First-principles data

crystal & space group & case & functional & result \\
\hline
Na$_3$Fe$_2$PdO$_6$ & No. 12 & - & r2SCAN+U & magnetization M 0.0 μB per atom \\
Li$_7$Au$_2$As$_3$ & No. 156 & spin polarization neglected & DFT-r2SCAN & G-modulus 25 GPa; Young's modulus of elasticity 65 GPa \\